Q: What does GGA-PBEsol give for the (11-20) surface of HfZrBiSb in P-3m1 (8.2 Å film)?
A: The D(E) averaged from about 0.2 eV below to about 0.2 eV above E_F is 0.746 states/eV per atom.

Task: estimate the r2SCAN+rVV10 result for Co3ZnGa2 in P4/mmm.
Answer: D(E) averaged from about 0.4 eV below to about 0.4 eV above E_F 0.439 states/eV per atom

Task: estimate the HSE result for the (11-20) YAgAl surface in P-6m2 (6.9 Å thick) (remark: doubtful: the cells may differ in a second way, such as a distortion that only some of them made, so their differences needn't come from the stated change).
Answer: D(E) averaged from about 0.2 eV below to about 0.2 eV above E_F 0.536 states/eV per atom

Task: estimate the LDA result for the (11-20) surface of BaIrIn2 in R3m (9.3 Å film).
Answer: vacuum work function 3.0 eV

Q: What does r2SCAN+D3(BJ)-ATM give for Sb substituting for Ge (8-fold site) in HfGe2 in C2/c (1 in 20)?
A: The D(E) averaged from about 0.4 eV below to about 0.4 eV above E_F is 0.309 states/eV per atom.

Task: estimate the rVV10 result for an I-for-Te substitution in tetradymite-type Bi2Te2Se (on 1 of 14 sublattice sites).
Answer: energy of substitution -0.3 eV

Task: estimate the r²SCAN result for a C-for-N substitution (site 7 of 7) in In3GaAl3N7 in Cm (on 1 of 21 sublattice sites).
Answer: a-axis lattice constant 14.46 Å, unit-cell parameter b 3.263 Å, unit-cell edge length c 8.082 Å, average distance from the impurity site to the 4 nearest atoms 2.066 Å and change in average atomic volume 0.628 %

Q: What does PBEsol+DMFT give for Mg2CoWO6 in R3?
A: The largest lasting magnetic moment of any d shell in the paramagnetic regime is 2.856 μB and the max. d-shell μ_inst is 2.884 μB.

Q: What does HLE17 give for the (110) surface of Mg2NiAg in Fm-3m (8.9 Å film)?
A: The vacuum work function is 4.2 eV.

Q: What does LDA give for the (1 1 0) Hf2ZrNi surface in P4/mmm (11.2 Å thick)?
A: The D(E) averaged from about 0.2 eV below to about 0.2 eV above E_F is 0.989 states/eV per atom.

Task: estimate the rVV10 result for a neutral Se-on-S antisite (site 2 of 5) in TaW3S5Se3 in P1 (24-atom cell, from the pure elements).
Answer: E_f 0.7 eV

Task: estimate the HSE result for Zn substituting for Al in In2AlBP4 in Amm2 (1 in 4) (remark: doubtful: it includes the strain energy of another functional's geometry).
Answer: energy of substitution 1.6 eV